Computed values

Q: What does HISS give for host O atom near the interface of a-Al₂O₃ on a-InGaZn₄O₇ (3.7 Å into the amorphous InGaZn4O7 from interface 1, total charge +1, reaction: O-H → H on another O, sought towards the channel's middle) (remark: one path at one site in one model; not checked against measurements)?
A: The activation energy for the reverse reaction, E_a,r is 0.22 eV.

Task: estimate the r²SCAN result for Sc-substituted wurtzite AlN (27.1% cation-site substitution) ((0001) epitaxial film, -1% biaxial strain, alloy modeled by one Al₃₅Sc₁₃N₄₈ SQS) (remark: the same calculation in r2SCAN+rVV10 missed its lab check).
Answer: basal-plane high-frequency permittivity ε_∞,11, 3 ∥ c 4.80 and electronic dielectric constant along [0001] 5.01